Simulation summary

Formula  Space group  System  Theory  Remark  Energy of substitution [eV]
Sn₃Se₄  -  gallium replacing tin (GaSn) (site 1 of 2) in a sheet, site fraction 1/12  r²SCAN+SOC  doubtful: the cells may differ in a second way, such as a distortion that only some of them made, so their differences needn't come from the stated change  -0.53
AlGa₃Ca  I4mm  zinc replacing aluminum (ZnAl), site fraction 1/9  r²SCAN+D3(BJ)  -  -0.27
FrY2F7  Cmmm  S substituting for F (site 2 of 3), 1 in 21  HSE06  -  5.85
ordered Cd₀.₇₅Hg₀.₂₅Te  I-42m  selenium replacing tellurium (SeTe), site fraction 1/16  r2SCAN  -  -0.24
Cu₂CaSb₂O₄Se₂  P-1  phosphorus replacing selenium (PSe), site fraction 1/8  BEEF-vdW  doubtful: it includes the strain energy of another functional's geometry  1.02
MnRbI₃  P6₃/mmc  aluminum replacing manganese (AlMn), site fraction 1/6  r2SCAN  -  1.50
AgCuHgGeS4  I-4  P substituting for S, 1 in 16  MACE-MPA-0 (machine-learned potential)  -  0.69
Ba2AlTe4  P21/m  As substituting for Te (site 1 of 3), 1 in 16  HSE06  doubtful  1.94
SnSb₂Te₄  R-3m  gold replacing tin (AuSn), site fraction 1/4  rVV10  -  1.00
Sn₂Co₃Ti₂  R3m  palladium replacing cobalt (PdCo) (site 3 of 3), site fraction 1/12  SOGGA11  doubtful: it includes the strain energy of another functional's geometry  -0.23
Ga₂ScLa  P4/mmm  barium replacing lanthanum (BaLa), site fraction 1/8  r2SCAN  -  0.93
CrNb₅CN₅  Pm  titanium replacing niobium (TiNb) (site 2 of 5), site fraction 1/10  r2SCAN  not the ground state  -1.35
CaRh3O4  Pm-3n  B substituting for O, 1 in 16  PBEsol  -  3.36
Pd₆Y₂P₃  P31m  tantalum replacing yttrium (TaY), site fraction 1/6  r2SCAN  -  3.68
strontium indate  Fd-3m  sulfur replacing oxygen (SO), site fraction 1/16  r2SCAN  -  2.01
wolframite-type scandium tantalate  -  selenium replacing scandium (SeSc), site fraction 1/4  PBEsol  -  9.87
HgSbAs  P3m1  silicon replacing antimony (SiSb), site fraction 1/9  HSE06  -  0.37
ordered Cd₀.₆₂₅Hg₀.₃₇₅Se₀.₅Te₀.₅  Pm  silver replacing mercury (AgHg) (site 1 of 3), site fraction 1/6  PBEsol  -  0.65
Ti3VC3  Cmcm  Hf substituting for Ti (site 2 of 2), 1 in 12  PBEsol  -  0.18
Cd2HgS3  Cm  Se substituting for S (site 2 of 6), 1 in 18  r2SCAN  -  0.12
Hf₂LaNaO₆  Imm2  antimony replacing hafnium (SbHf), site fraction 1/8  LDA  doubtful: it includes the strain energy of another functional's geometry  7.67
hcp aluminum  P6₃/mmc  substitutional lead (PbAl), site fraction 1/48  r2SCAN  doubtful  1.85
MgZnSn  Cmc21  Co substituting for Zn, 1 in 8  LDA  doubtful: it includes the strain energy of another functional's geometry  0.25
TiIrCo4  F-43m  Cu substituting for Co, 1 in 16  PET-OMat-S (machine-learned potential)  -  0.48